Calculated properties

Calculations on Co<sub>3</sub>Mo<sub>4</sub> (space group P6/mmm) with r²SCAN + spin-orbit coupling yield an orbital moments (spins along c, Co) of 0.056 μB and an orbital moments (spins along a, Co) of 0.089 μB. Calculations on CaPdSr (space group P2<sub>1</sub>/c) with r²SCAN yield a plasma frequency of 2.57 eV, a rms Fermi velocity of 4.07 ×10⁵ m/s, a resistivity times mean free path of 32.7 ×10⁻¹⁶ Ω m², a lowest plasma frequency of 2.45 eV, a highest plasma frequency of 2.66 eV and a resistivity times mean free path along best axis of 30.4 ×10⁻¹⁶ Ω m². Calculations on La2AgIn7 (space group P4mm) with r²SCAN yield a unscreened plasma energy of free electrons of 3.19 eV, a least unscreened plasma energy over polarisations of 1.75 eV, a lowest plasmon of 11.38 eV, a plasmonic quality −ε1/ε2 at 633 nm of 0.18, a sunlight absorbed by an opaque piece of 35 % and a daylight through a 10 nm film of 17 %. With r²SCAN+rVV10, we obtain for Fr<sub>2</sub>Se<sub>2</sub> (space group Immm) an electron effective mass of 0.60 m_e.